crystal  symmetry  system  method  remark  result  lab value
Zr3PdNiCuAl3  P-6  neutral Al vacancy, 27-atom cell, from the pure elements  DFT-PBEsol  -  formation energy 3.17 eV  -
Nb5Zr2C3  No. 166  neutral Zr monovacancy (VZr), 40-atom host supercell, chemical potentials taken from the elemental phases  MACE-MPA-0 (machine-learned potential)  -  formation energy 2.59 eV  -
RuCo2Ni3Al6  I4mm  neutral Al vacancy (site 3 of 3), 24-atom cell, from the pure elements  DFT-PBEsol  -  formation energy 3.02 eV  -
GdFeSi  P4/nmm  neutral Fe vacancy, 24-atom cell  DFT-PBEsol  -  mean outward shift of the defect site's first shell of neighbours -0.096 Å; largest shift of a host atom 0.120 Å  -
Cd3Se2Te  Cc  (010) surface, 11.4 Å film  r2SCAN+rVV10  -  electron affinity 4.28 eV  -
HfTiGe2O8  Cm  neutral Ge interstitial, 36-atom cell, from the pure elements  r2SCAN+rVV10  -  formation energy 4.06 eV  -
CrV5  No. 65  (100)-oriented surface, 4.1 Å slab  r2SCAN+rVV10  -  surface energy 3.01 J/m2  -
In2Cu4MnTi  No. 123  substitutional Mo on the Ti site (MoTi), substituted fraction x = 1/4  DFT (r2SCAN)  -  density of states within about 0.4 eV of the Fermi level 0.378 states/eV per atom; spin polarisation near the Fermi level 6.32 %; net spin moment of the cell 18.51 μB; largest spin moment on one atom 4.104 μB  -
Ru4Zr5Sc  No. 123  -  DFT (r2SCAN)  -  lattice constant a 3.270 Å; lattice constant c 17.28 Å; density 8.136 g/cm³; mean distance to the nearest neighbour 2.857 Å; shortest distance between two atoms 2.820 Å  -
Bi2Ba2O2Te3  No. 12  (010)-oriented surface, 8.7 Å slab  PBEsol+D3(BJ)  -  electron affinity 3.20 eV  -
KAsS3  No. 4  neutral As monovacancy (VAs), 30-site supercell  DFT (r2SCAN)  -  mean outward shift of the defect site's first shell of neighbours 0.334 Å; largest shift of a host atom 1.459 Å  -
chalcopyrite InCuSe2  -  substitutional Ta on the In site (TaIn), substituted fraction x = 1/8  HSE12s  -  theoretical widest gap near the Fermi level 0.536 eV; theoretical gap between filled and empty levels 0.299 eV; net spin moment of the cell 2 μB; largest spin moment on one atom 1.234 μB  undoped InCuSe2 (I-42d): band gap 1.0 eV
PdTa3  No. 65  (100)-oriented surface, 6.9 Å slab  DFT (r2SCAN)  -  surface energy 2.78 J/m2  -
Ga2Zn2Pt2Mg  No. 166  neutral Ga monovacancy (VGa), 28-atom host supercell, chemical potentials taken from the elemental phases  SevenNet-l3i5 (machine-learned potential)  -  formation energy 1.07 eV  -
MnBi2S4  I41/amd  Cd substituting for Bi, 1 in 8  DFT-PBEsol  -  lattice constant a 7.785 Å; lattice constant c 11.02 Å; mean distance from the doped site to its 6 nearest neighbours 2.692 Å; change in volume per atom -2.600 %  -
Al3Au2PtZr2Hf  No. 38  substitutional Ag on the Au site (AgAu), 12.5% Ag substitution  vdW-DF-C09  -  density of states within about 0.4 eV of the Fermi level 0.453 states/eV per atom  -
Al2SrTe4  No. 125  (101)-oriented surface, 7.7 Å slab  DFT (r2SCAN)  -  electron affinity 3.42 eV  -
RuCr8  No. 139  -  r2SCAN-L  -  theoretical band gap 0.00 eV  -
Sc3NO3  No. 11  -  DFT-PBEsol  -  lowest optical phonon at the zone centre (negative if imaginary) 109.4 cm⁻¹  -
Ga2S3  No. 36  2D sheet, 1L nanosheet  rVV10  -  electron effective mass 0.35 m_e  -
Sr3GeSe4  Pmn21  neutral O interstitial, 32-atom cell  hybrid DFT (HSE06)  -  largest shift of a host atom 0.844 Å  -
Fe3NiGa12  Amm2  -  hybrid DFT (HSE06)  doubtful: it includes the strain energy of another functional's geometry  energy of mixing from NiGa3 and FeGa3 in the P42/mnm structure -30.03 meV/atom  -
Ni5Si2  No. 10  substitutional Pt on the Ni site (PtNi) (11-fold site), substituted fraction x = 1/20  hybrid DFT (HSE06)  -  substitution energy -0.39 eV  -
Mg2Cd2ZnS5  Cm  (010) surface, 8.0 Å film  r2SCAN+SOC  doubtful: it includes the strain energy of another functional's geometry  surface energy 0.54 J/m2  -